Computed values

formula	symmetry	case	theory	remark	substitution energy E_sub [eV]
In2Al2NP3	Pmm2	Ge substituting for P (site 1 of 2), 1 in 12	r²SCAN+D3(BJ)	-	2.1
In7 Te10	R32	Cu(Te) (site 4 of 5), 1 out of 20	r²SCAN+SOC	doubtful: it includes the strain energy of another functional's geometry	3.0
Br6 Rb2 Ti1	Fm-3m	Sb(Ti), 1 out of 4	MACE-MPA-0 (machine-learned potential)	-	3.4
As1 Ga2 In2 P3	Amm2	Si(In), 1 out of 8	PET-OMat-S (machine-learned potential)	-	0.4
ScNiZn4	Pmma	Hf substituting for Sc, 1 in 4	r²SCAN	-	0.5
Ge3 S2 Sn1 Te2	Pm	Al(Ge) (next to 1 S), 1 out of 12	PBEsol	-	-0.4
Al2 Co1 Fe1	P4/mmm	Ga(Co), 1 out of 8	r²SCAN	doubtful: it includes the strain energy of another functional's geometry	1.3
Ag4 Al5 Ni1	Pm	In(Al) (site 1 of 5), 1 out of 20	BEEF-vdW	-	0.5
zinc-blende GaN	F-43m	Mn(Ga), 1 out of 16	LDA	doubtful: it includes the strain energy of another functional's geometry	2.4
Ir1 O2	P4_2/mnm	Mn(Ir), 1 out of 8	HSE06	doubtful: it includes the strain energy of another functional's geometry	-3.0
Ag3 Au2 La3	P31m	Cu(Au), 1 out of 6	PBEsol	-	1.2
Ge5 Te1 Y8	I-4	Ni(Ge) (site 1 of 2), 1 out of 10	SCAN	doubtful: it includes the strain energy of another functional's geometry	1.7
C1 Sc3 Si1	Pm-3m	As(Si), 1 out of 7	HSE06	-	-0.4
CaV2O5	Pmmn	Se substituting for V, 1 in 8	PBEsol	-	5.8
Bi1 In2 Ni8	P4/mmm	Au(Ni) (site 2 of 3), 1 out of 32	HSE06	-	-0.1
cesium rubidium copper arsenide (Cs<sub>3</sub>RbCu<sub>2</sub>As<sub>2</sub>)	Pm	K dopant on a Rb site, sublattice concentration 1/4	HSE06	doubtful: it includes the strain energy of another functional's geometry	0.0
Al4 As1 In3 P6	Cm	B(Al) (site 3 of 4), 1 out of 12	MACE-MPA-0 (machine-learned potential)	-	2.3
Fe2CoGe	F-43m	Mg substituting for Co, 1 in 8	PBEsol	-	1.4
Al12 Mn1	Im-3	vanadium-on-Mn substitution, 1 out of 4	PBEsol	-	0.3
Ga2SSeTe	Cm	P substituting for S, 1 in 6	r²SCAN+SOC	-	1.4
Bi3 Se4	R-3m	Ti(Bi) (site 1 of 2), 1 out of 12	r²SCAN+D3(BJ)-ATM	-	-1.5
C1 P1 Ru2 Y1	C2/c	La(Y), 1 out of 6	PBEsol	-	0.4
Ag1 Ga1 Se1 Te1	I2_12_12_1	As(Te), 1 out of 8	PET-MAD-S 1.6+D3(BJ) (machine-learned potential)	-	0.6
ordered In0.5Ga0.5As	Amm2	Se(As) (next to 1 As and 5 In), 1 out of 24	PET-OMAD-S (machine-learned potential)	-	-0.4
D024 TiPd3	P63/mmc	W substituting for Pd (site 2 of 2), 1 in 36	r²SCAN	doubtful	2.4
Nb2 S5 Se3 W2	P1	Sb(Se) (site 3 of 3), 1 out of 6	PET-OMAD-S (machine-learned potential)	doubtful: it includes the strain energy of another functional's geometry	1.6
Nb3B2	P4/mbm	Br substituting for B, 1 in 12	PET-OMat-S (machine-learned potential)	-	4.3
C1 Mo1 V1	Pca2_1	P(C), 1 out of 8	PBEsol	-	1.4
MoSi2-type Ti2Pd	I4/mmm	Ga(Pd), 1 out of 9	r²SCAN	-	0.5
Cd2 Hg1 Se3	Imm2	Li(Hg), 1 out of 5	HSE06	doubtful: it includes the strain energy of another functional's geometry	-0.4
tetradymite-type Sb2SeTe2	R-3m	Ag substituting for Sb, 1 in 14	HSE06+D3(BJ)	doubtful: it includes the strain energy of another functional's geometry	0.6
Cd1 Cu2 S2 Si1 Te2	C2	Sb(Te), 1 out of 8	r²SCAN	-	1.1